First-principles data

r2SCAN+rVV10 predicts that RbAuPo2 [P4/mbm] has a ΔE<sub>f</sub> of -0.45 eV per atom.
HSE predicts that monoclinic BaAuSnTe<sub>3</sub> [P2<sub>1</sub>/m] has a computed band gap of 0.00 eV.
r²SCAN gives Heusler ScCu<sub>2</sub>In an ε<sub>2</sub>^inter(3 eV) of 11 and an ε<sub>2</sub>^inter(5 eV) of 10.
r2SCAN+SOC gives orthorhombic RbYbBr<sub>3</sub> [Pnma] a SOC-induced valence-band spin splitting of 0.00 meV, a valence-band linear Rashba/Dresselhaus spin-splitting coefficient of 0.00 eV Å, a spin splitting of the conduction band of 0.00 meV and a SOC-induced spin-splitting parameter α (conduction band) of 0.00 eV Å.
r²SCAN predicts that CaSc2PaS6 [R3] has a m*<sub>DOS</sub> (electrons) of 8.7 m_e, an effective DOS N<sub>c</sub> (T = 300 K) of 6.4e+20 cm^-3, an energy offset of the next same-spin conduction band of 0.04 eV, an energy offset to the CBM of the other spin channel of 0.13 eV, a density of states effective mass of holes of 19 m_e and a N<sub>V</sub> (300 K) of 2.1e+21 cm^-3.
r²SCAN predicts that monoclinic Ba<sub>2</sub>PdPt<sub>2</sub> [C2/c] has a ρλ along the worst axis of 87.4 ×10⁻¹⁶ Ω m².
r²SCAN predicts that monoclinic Sr<sub>3</sub>TaO<sub>6</sub> [C2/m] has a mean Bader effective charge Q<sub>B</sub> of Sr of 1.61 e, a mean Bader effective charge Q<sub>B</sub> of Ta of 3.01 e and a mean Bader effective charge Q<sub>B</sub> of O of -1.31 e.
r²SCAN gives orthorhombic Sc<sub>3</sub>InO<sub>2</sub> [Pmmn] a bulk modulus B<sub>0</sub> of 80 GPa.
r2SCAN+rVV10 predicts that rhombohedral NaScIn<sub>2</sub>I<sub>6</sub> [R3] has a computed minimum direct energy gap of 2.22 eV and a computed energy gap including spin-orbit interaction of 1.98 eV.
r²SCAN predicts that orthorhombic NiPt<sub>6</sub>Cu<sub>2</sub> [Fmmm] has a Ni-3d N(E<sub>F</sub>) per eV per Ni atom of 0.84, a Pt-5d N(E<sub>F</sub>) per eV per Pt atom of 0.87 and a Cu-3d N(E<sub>F</sub>) per eV per Cu atom of 0.45.
r²SCAN gives TmNi2P2 [I4/mmm] a ΔE<sub>f</sub> of -1.09 eV per atom.
r2SCAN+U predicts that Rb2InPuBr6 [P21/c] has a ΔE<sub>f</sub> of -1.77 eV per atom.